Calculated properties

| Formula | Symmetry | Functional | Result |
|---|---|---|---|
| Rb2AgFeCl6 | Fm-3m | r2SCAN+U+rVV10 | electrons per atom (filled shells, Rb 4p) 6.0; band centre from the valence band top (filled shells, Rb 4p) -9.87 eV; electrons per atom (filled shells, Ag 4d) 9.8; band centre from the valence band top (filled shells, Ag 4d) -2.48 eV; electrons per atom (filled shells, Fe 3d) 5.8; band centre from the valence band top (filled shells, Fe 3d) -6.64 eV |
| AcAu3Sc4O12 | Im-3 | r2SCAN meta-GGA | electrons per atom (filled shells, Au 5d) 8.8; band centre from the valence band top (filled shells, Au 5d) -3.46 eV; electrons per atom (filled shells, Sc 3d) 1.1; band centre from the valence band top (filled shells, Sc 3d) -2.87 eV; electrons per atom (filled shells, Ac 6d) 1.1; band centre from the valence band top (filled shells, Ac 6d) -2.82 eV |
| Ba2SrZr2O7 | I4/mmm | r2SCAN meta-GGA | electrons per atom (filled shells, Ba 5p) 5.9; band centre from the valence band top (filled shells, Ba 5p) -10.69 eV; electrons per atom (filled shells, Zr 4d) 1.9; band centre from the valence band top (filled shells, Zr 4d) -2.71 eV; electrons per atom (filled shells, O 2p) 5.1; band centre from the valence band top (filled shells, O 2p) -1.53 eV |
| MgCdPdF6 | P-31c | r2SCAN meta-GGA | electrons per atom (filled shells, Cd 4d) 10; band centre from the valence band top (filled shells, Cd 4d) -6.21 eV; electrons per atom (filled shells, Pd 4d) 8.3; band centre from the valence band top (filled shells, Pd 4d) -1.51 eV; electrons per atom (filled shells, F 2p) 5.8; band centre from the valence band top (filled shells, F 2p) -3.55 eV |
| AgBiGeTe3 | Imm2 | r2SCAN+rVV10 | electrons per atom (filled shells, Ag 4d) 9.9; band centre from the Fermi level (filled shells, Ag 4d) -4.17 eV; electrons per atom (filled shells, Bi 6s) 1.9; band centre from the Fermi level (filled shells, Bi 6s) -11.26 eV; electrons per atom (filled shells, Bi 6p) 2.6; electrons per atom (filled shells, Ge 4s) 1.9 |
| RuRh4Al5 | P4/mmm | r2SCAN meta-GGA | electrons per atom (filled shells, Ru 4d) 7.7; band centre from the Fermi level (filled shells, Ru 4d) -2.27 eV; electrons per atom (filled shells, Rh 4d) 8.5; band centre from the Fermi level (filled shells, Rh 4d) -3.32 eV; electrons per atom (filled shells, Al 3p) 2.0; band centre from the Fermi level (filled shells, Al 3p) -4.45 eV |
| InSn2Sb | I-42d | r2SCAN+rVV10 | electrons per atom (filled shells, In 5s) 1.1; band centre from the Fermi level (filled shells, In 5s) -6.17 eV; electrons per atom (filled shells, In 5p) 2.0; band centre from the Fermi level (filled shells, In 5p) -3.13 eV; electrons per atom (filled shells, Sn 5s) 1.4; band centre from the Fermi level (filled shells, Sn 5s) -7.72 eV |
| YRh2Ge | P63/mmc | r2SCAN meta-GGA | electrons per atom (filled shells, Y 4d) 2.0; band centre from the Fermi level (filled shells, Y 4d) -2.47 eV; electrons per atom (filled shells, Rh 4d) 8.4; band centre from the Fermi level (filled shells, Rh 4d) -2.64 eV; electrons per atom (filled shells, Ge 4s) 1.3; band centre from the Fermi level (filled shells, Ge 4s) -9.57 eV |
| Ba2AuScO4 | P4/mmm | r2SCAN meta-GGA | electrons per atom (filled shells, Ba 5p) 5.9; band centre from the valence band top (filled shells, Ba 5p) -11.32 eV; electrons per atom (filled shells, Au 5d) 9.4; band centre from the valence band top (filled shells, Au 5d) -3.28 eV; electrons per atom (filled shells, Sc 3d) 1.3; band centre from the valence band top (filled shells, Sc 3d) -2.49 eV |
| AcSnRuO6 | P-31c | r2SCAN meta-GGA | electrons per atom (filled shells, Sn 5p) 0.8; band centre from the valence band top (filled shells, Sn 5p) -4.15 eV; electrons per atom (filled shells, Ru 4d) 5.5; band centre from the valence band top (filled shells, Ru 4d) -3.95 eV; electrons per atom (filled shells, O 2p) 4.8; band centre from the valence band top (filled shells, O 2p) -2.67 eV |
| Ba2Ag2Au4Al | I4/mmm | r2SCAN meta-GGA | electrons per atom (filled shells, Al 3p) 2.7; band centre from the Fermi level (filled shells, Al 3p) -3.01 eV |
| PbMgCd2F8 | P2/m | r2SCAN meta-GGA | electrons per atom (filled shells, Pb 6s) 1.9; band centre from the valence band top (filled shells, Pb 6s) -4.43 eV; electrons per atom (filled shells, Pb 6p) 0.6; band centre from the valence band top (filled shells, Pb 6p) -3.52 eV; electrons per atom (filled shells, Cd 4d) 10; band centre from the valence band top (filled shells, Cd 4d) -5.95 eV |